Computed values

compound, space group, system, method, remark, result
H₂* splitting into 2 H* on Ru(101̄5) precovered with 2.4 Me-amd per nm², -, "1.69 nm² cell, Me-amd: N,N'-dimethylacetamidinate", harmonic transition-state theory on rev-vdW-DF2, this method missed its lab check on clean surfaces' barriers; an adsorbed state may be short-lived; it may split as it lands, log10 of the forward rate coefficient in s⁻¹ at 200 °C 10.2; log10 of the forward rate coefficient in s⁻¹ at 300 °C 10.7; log10 of the forward rate coefficient in s⁻¹ at 400 °C 11.0
RuSi, "Pm3̄m, no. 221", "rhodium substituting for silicon, chemical potentials bounded by the elemental phases or spontaneous vacancy formation, competing compounds not considered", optB86b-vdW on r2SCAN geometries, not checked against measurements, "solution energy of Rh under Ru-rich conditions, relative to bulk Rh 1.37 eV; solution energy of Rh under Si-rich conditions, relative to bulk Rh 1.97 eV"
the reaction SiH4* → SiH3* + H* on Ir(111) precovered with 1.9 acac per nm², -, "1.61 nm² cell, acac: acetylacetonate", harmonic transition-state theory on optB88-vdW//rev-vdW-DF2, "the same calculation in rev-vdW-DF2 missed its lab check on clean surfaces' barriers; the path may rise further; any barrier to entering the layer is left out; only an estimate, as no saddle converged", "log10 of the reactive sticking coefficient at 300 °C, neglecting site blocking by the layer -1.4"
Zr in place of one Si atom in the top plane of the Ni/Si-terminated NiSi(111) surface, -, axes b < a < c, rev-vdW-DF2, this method missed its lab check on pure metals, reaction energy ΔE for host + Zr(s) → Zr-substituted host + Si(s) -0.17 eV; ΔE_seg (this site minus the equivalent site at 4.9 Å depth) -0.80 eV
amorphous In-Ga-Zn oxide (In:Ga:Zn = 1:4:1), -, "Ga atom (bonded to 4 O; 2.54 Å from the defect) at interstitial H (charge -1; as a hydroxyl; nearest metals Ga at 2.5 Å, Zn at 2.5 Å, Ga at 2.5 Å, Ga at 2.5 Å and Ga at 2.7 Å)", r²SCAN, "not checked against measurements; a learned potential made the glass; metals trap two of the electrons, and in HSE06 such forms are almost never as stable as charge +1; includes a lasting rearrangement of the glass; without the cell's charged background, about 0.2 eV higher per unit of positive charge; with the core hole its sign may differ", "initial-state ΔBE(Ga 1s) vs. the Ga mean in the defect-free film 0.13 eV; Ga 1s binding energy shift without final-state effects, relative to the same atom in the absence of the defect 0.00 eV"
amorphous In-Ga oxide (In:Ga = 2:1), -, "In atom (bonded to 6 O; 3.73 Å from the defect) at an O vacancy holding one H (charge +1; as H on metal; the missing O was bonded to 4 In; nearest metals In at 2.0 Å, In at 2.3 Å, In at 2.4 Å, In at 2.5 Å and In at 3.3 Å)", r²SCAN, "such values missed their lab check, which had only other elements; a learned potential made the glass; includes a lasting rearrangement of the glass", nuclear quadrupole interaction constant C_Q(¹¹⁵In) 134 MHz; asymmetry parameter η of the electric field gradient tensor 0.16
Mo(110)/wz-Al₀.₆₇Sc₀.₃₃N(0001)/Mo(110) heterostructure under short-circuit conditions, -, "8 cation planes thick, ordered alloy with zigzag chains of the rarer cation, bcc Mo strained to fit the film, abrupt single-domain model, with 1/3 N removed and 1/3 O added for each outermost cation at its top interface, polarized toward the top interface", r2SCAN+rVV10, not checked against measurements; includes any change in the interface's reconstruction, "ΔE relative to the stoichiometric interface, N₂ and O₂ references at 0 K, uncorrected -3.02 eV per N replaced"
an extra He atom in amorphous WSi2, -, "in one cell, at the highest saddle of the easiest endless path, with nearby atoms Si 1.68, Si 2.10, W 2.92 Å away, without zero-point energy", RPBE on rescaled r2SCAN geometries, not checked against measurements; for H in metallic glasses such barriers are mostly above the measured ones; a learned potential made the glass, activation energy of permeability per atom relative to He gas 3.89 eV; diffusion energy barrier 2.54 eV
nitrogen on the oxygen site near the interface of a-Al₂O₃ on a-InGa₃Zn₂O₈, -, "1.1 Å into the amorphous InGa3Zn2O8 from interface 1, at a site bonded to 2 Ga + 1 In, Fermi level at the VBM of amorphous InGa3Zn2O8, against N2 molecules and O2 molecules", HISS, one site in one model; includes a wider rearrangement of the stack; not converged with the cell's size; an unsure charge correction; not checked against measurements, formation energy for a defect charge of +5 -7.86 eV
diamond cubic Si, "Fd3̄m, no. 227", "complex formed by a substitutional gallium impurity and a substitutional gallium impurity, total spin moment of 1 μB in the -1 charge state and 0 μB in the -2 charge state", DD-r2SCAN, the pair isn't bound at some charges, "ΔQ (-1/-2) 1.61 amu^½ Å; largest atom displacement on changing charge state, -1/-2 0.10 Å"
gaseous AlMe2(dmp), -, name: (3-dimethylaminopropyl)dimethylaluminium, binary-encounter-Bethe (BEB) theory on G0W0 levels//ωB97X-D3(BJ), this method missed its lab check, maximum total ionisation cross section by electron impact 27.1 Å²
"La/V co-substituted Pca2₁ HfO₂ (La on 3.12% of cation sites, V on 3.12% of cation sites)", -, "fully relaxed Hf₃₀LaVO₆₄ supercell, one special quasi-random structure", r2SCAN+rVV10, -, Born effective charge Z* of La (average) 4.36 e; Born effective charge Z* of Hf (average) 5.23 e; Born effective charge Z* of V (average) 5.61 e; Born effective charge Z* of O (average) -2.61 e
amorphous ternary oxide containing indium and zinc in a mole ratio of 2 to 1, -, "In atom (with a share of the trapped electrons; neighbours O at 2.15, 2.17, 2.19 and 2.33 Å; nearest metal In at 2.78 Å; 1.99 Å from the defect) at an O vacancy holding one H (charge -1; as H on metal; the missing O was bonded to 2 In and 1 Zn; nearest metals In at 1.4 Å, In at 2.0 Å, Zn at 3.1 Å, Zn at 3.2 Å and In at 3.7 Å)", HSE06 on r2SCAN geometries, "such values missed their lab check, which had only other elements; a learned potential made the glass; metals trap two of the electrons, and in HSE06 such forms are almost never as stable as charge +1; includes a lasting rearrangement of the glass", nuclear quadrupole interaction constant C_Q(¹¹⁵In) -324 MHz; asymmetry parameter η of the electric field gradient tensor 0.48
H-capped 4H-SiC(0001) with 3.1 H per nm² swapped for I (one H on every top Si before exchange), -, "removal of one surface atom as SiI(g), surface unit cell of 0.98 nm²", RPBE//r2SCAN+rVV10, not checked against measurements; an upper bound; on the hexagonally stacked one of this polytype's two terraces, "ΔE_rem (minimum over sites found, any ligands supplied by the surface) 7.86 eV"
hydroxylated (0001) slab of hexagonal La₂O₃ (OH coverage: 10.0 nm⁻²), -, "Si atom (in C3H9Si; bonded to 3 C, and to O of the surface) of reacted SiMe3Cl (split into C3H9Si (on O) and Cl (on La)), surface coverage 0.83 nm⁻²", HSE06 ΔSCF on r2SCAN+rVV10 geometries, "its lab check passed, but had no case like this; one of several forms of this termination; the surface is metastable, as it has a lower form; other products may be lower; a little less sure, as it converged slowly", binding energy E_b of the silicon 2p3/2 level with respect to the vacuum level of the surface without adsorbates (calibrated to one measured line) 104.30 eV
hydroxyl-covered (0001) face of alpha-Al₂O₃ bearing 15.3 bridged OH groups per square nanometre, -, "surface O atom (bonded to 2 Al, and to Al of the adsorbate; level with the adsorbate-free surface's top heavy atom) beside the adsorbed product of the step O-AlMeCl* + O3 → O-AlCl(CH2-OOOH)* (earlier: AlMe2Cl monomer binds at O-H and loses Me as CH4), surface coverage 0.73 nm⁻²", PBEsol ΔSCF on r2SCAN+rVV10 geometries, "its lab check passed, but had no case like this; the product may have lower forms", binding energy E_b of the oxygen 1s level with respect to the vacuum level of the surface without adsorbates (calibrated to one measured line) 534.10 eV; O 1s chemical shift referenced to the substrate's own O 1s line -0.24 eV
MoSi₂, "I4/mmm, no. 139", antisite silicon on the molybdenum sublattice, r2SCAN + dilute-defect thermodynamics with r2SCAN vibrations, not checked against measurements; may not be converged with the cell's size, log₁₀ of the thermal-equilibrium defect concentration per lattice site at 400 °C at exact stoichiometry -27.4; log10 of the equilibrium defect concentration per lattice site at 400 °C with 0.2 at.% excess Mo -60.1; log10 of the equilibrium defect concentration per lattice site at 400 °C with 0.2 at.% excess Si -5.3
Pd₂Al₃, "P3̄m1, no. 164", "unsupported (101̄0) film with a thickness of 1.17 nm, made, 10-layer slab, Al-terminated on both sides", RPBE on rescaled r2SCAN geometries, -, density of states at the Fermi level 0.274 states/(eV atom)
amorphous In-Ga-Zn oxide (In:Ga:Zn = 2:1:3), -, "O atom (neighbours Ga at 1.86 Å (which has 4 O), Ga at 1.96 Å (5 O), In at 2.24 Å (6 O), Ga at 2.33 Å (5 O)), defect-free, quenched sample 1, 1 eV broadening, energy scale calibrated to ZnO's measured peak", r2SCAN with half a core hole, such values missed their lab check; a learned potential made the glass, "X-ray absorption onset E_onset at the O K edge (0.25 Mb criterion) 532.42 eV; O K-edge XAS centroid (528–548 eV) 538.70 eV; position of the 1st of 2 absorption peaks at the O K edge 535.0 eV; E_peak (O K-edge XAS, 2nd of 2 peaks) 541.3 eV"
SiBr3Cl adsorbed on Si-terminated HfSi(210) (axes b < c < a), -, -, rev-vdW-DF2, -, "d(Br_ads–Hf_surf), shortest 2.84 Å; chlorine–silicon bond length in the adsorbate 2.05 Å; maximum Si–Br bond distance in the adsorbate 2.30 Å"
(101̄0) surface of AlN with one NH₂ group bonded to each outermost aluminum and one hydrogen atom to each outermost nitrogen, -, "band of the Al-N stretch of NH2 bonded to Al (mixed with the rock of NH2 bonded to Al; motion of the slab's own bonds; 4 modes per cell) at the reacting site before the step N-H* + Hf(NEtMe)4 → N-Hf(NEtMe)3* + HNEtMe, 0.9 nm² supercell", GGA-PBEsol, "not checked against measurements; rough, from few k-points", "infrared band strength per cell, summed over the two in-plane axes 90 km/mol"
monoclinic ZrO₂, "P2₁/c, no. 14", "complex formed by yttrium substituting for zirconium and carbon substituting for oxygen, charge +2, spin 1/2, on the O site with 3 Zr at a mean 2.09 Å, about C1 symmetry, nucleus: O with 1 C at 1.40 Å and 3 Zr at 2.24 to 2.57 Å, 1.4 Å from the atom with the most spin", HSE, -, smallest-magnitude principal value of the ¹⁷O hyperfine tensor 3.27 MHz; ¹⁷O principal hyperfine coupling constant (middle by magnitude) 6.31 MHz; ¹⁷O principal hyperfine coupling constant (largest in magnitude) -36.2 MHz; core-polarization contribution to the ¹⁷O isotropic hyperfine coupling constant 9.78 MHz
zinc-blende SiGe, -, "silver substituting for silicon, an ordered alloy, charge +1, spin 1, about Cs symmetry, nucleus: Si with 4 Ge at 2.40 Å, 5.97 Å from the atom with the most spin, mean of 4 alike", PBEsol on HSE06 geometries, -, Voronoi spin population of the atom 0.018 electrons
C, "Fd3̄m, no. 227", "substitutional chlorine impurity, total spin moment of 1 μB in the +2 charge state and 2 μB in the +1 charge state", HSE, "the spin is unsure; the carrier changes its orbital on the way; such barriers missed their lab check, and real ones can be far lower", "Marcus hole-capture barrier, q = +1 0.15 eV"